With DD-r2SCAN, we obtain for Zn on Cu's site next to a vacancy of O in Cu2O [Pn-3m] (in its lowest form at each charge) (remark: not checked against measurements) a transition level above valence band (0/-1) of 1.71 eV, a pressure coefficient of the transition level's height above the valence band (0/-1) of 9 meV/GPa and a pressure coefficient of the transition level's depth below the conduction band (0/-1) of 12 meV/GPa.

With dielectric-dependent range-separated hybrid r2SCAN, we obtain for an adatom of Si on free-standing monolayer 1T-SnS2 (remark: at one charge the adatom has sunk in, nearly as a split interstitial; the same atoms are lower as another defect; such values missed their lab check) a transition level above valence band (+2/+1) of 1.65 eV, a transition level below conduction band (+2/+1) of 1.94 eV, a transition level relative to the vacuum level (+2/+1) of -6.38 eV, a transition level above valence band (+1/0) of 2.38 eV, a transition level below conduction band (+1/0) of 1.21 eV and a transition level relative to the vacuum level (+1/0) of -5.65 eV.

Calculations on Pt on As's site in monoclinic As2Se3 [P21/c] (on the 4e site with 3 Se neighbours at a mean 2.42 Å) with DD-RSH-CAM (remark: spin-orbit coupling matters here, and is left out; less sure for a partly filled d or f shell) yield a transition level above valence band (+1/0) of 0.59 eV, a transition level below conduction band (+1/0) of 1.57 eV, a transition level above valence band (0/-1) of 1.28 eV and a transition level below conduction band (0/-1) of 0.87 eV.

Calculations on a beryllium atom occupying an aluminum lattice site in Al<sub>2</sub>SbAs [No. 115] (ordered alloy) with DD-RSH-CAM (remark: spin-orbit coupling matters here, and is left out; may be too deep; this method missed its lab check) yield a transition level above valence band (0/-1) of 0.28 eV and a transition level below conduction band (0/-1) of 1.15 eV.

Calculations on Fe on Y's site in cubic Y2O3 [Ia-3] (on the Y site with 6 O neighbours at a mean 2.28 Å, net spin 4 μB at charge -1 and 3 μB at charge -2, in a metastable form at charge -1) with HISS (remark: this method missed its lab check) yield a transition level above valence band (-1/-2) of 5.95 eV and a transition level below conduction band (-1/-2) of 0.47 eV.

Calculations on a magnesium atom occupying a zirconium lattice site adjacent to a nitrogen atom occupying an oxygen lattice site in monoclinic zirconia [No. 14] (lowest-energy structure taken separately for each charge) with DD-r2SCAN (remark: not checked against measurements) yield a transition level above valence band (+2/+1) of 2.51 eV, a pressure coefficient of the transition level's height above the valence band (+2/+1) of -8 meV/GPa and a pressure coefficient of the transition level's depth below the conduction band (+2/+1) of 10 meV/GPa.

Calculations on a single interstitial In atom in a-Ga<sub>2</sub>O<sub>3</sub> (lowest-energy site per supercell, averaged over supercells) with r2SCAN+rVV10 on r2SCAN geometries (remark: not checked against measurements; a learned potential made the glass; charge or spin leaves the guest in some cells; a charge between them is left out, as it didn't stay on the guest) yield a transition level above valence band (+3/+1) of 1.86 eV.

With HSE06 on r2SCAN geometries, we obtain for an extra W atom in hydrogenated amorphous carbon (a-C:H) with 36% H (mean over cells' lowest sites) (remark: not checked against measurements; the glass is a bond-switching model; an electronic state is unsure; inside a band) a transition level above valence band (+2/+1) of -0.82 eV.